Computed values

* LuGaO3 (P63cm): r²SCAN shifted to the HSE06 gap ordinary refractive index at 589 nm 1.96, RI at 589 nm (along c) 1.95
* Mg2SbO2(AsO4) (Cmcm): r²SCAN shifted to the HSE06 gap a-axis refractive index at 589 nm 1.88, refractive index n along [010] at λ = 589 nm 1.82, RI at 589 nm (along c) 1.91
* GdTeCl (P4/nmm): r²SCAN+rVV10 shifted to the HSE06 gap ordinary refractive index at 589 nm 3.34, RI at 589 nm (along c) 3.09
* Cs2Np2VSe6 (C2/m): r²SCAN+rVV10 shifted to the HSE06 gap index of refraction at 589 nm for light polarized perpendicular to the ab-plane 2.26, a-axis refractive index at 589 nm 2.90, refractive index n along [010] at λ = 589 nm 3.19
* AgTaWO6 (R3): r²SCAN shifted to the HSE06 gap ordinary refractive index at 589 nm 2.43, RI at 589 nm (along c) 2.33
* Ba4RhAsI2 (P2/m): r²SCAN+rVV10 shifted to the HSE06 gap refractive index n along [010] at λ = 589 nm 3.26, index of refraction at 589 nm for light polarized perpendicular to the ab-plane 3.40, a-axis refractive index at 589 nm 4.01
* Rb2PuO4 (I4/mmm): r²SCAN shifted to the HSE06 gap ordinary refractive index at 589 nm 1.99, RI at 589 nm (along c) 1.96
* Cu2GeSe2S (Cmc21): r²SCAN shifted to the HSE06 gap a-axis refractive index at 589 nm 3.19, refractive index n along [010] at λ = 589 nm 3.04, RI at 589 nm (along c) 2.79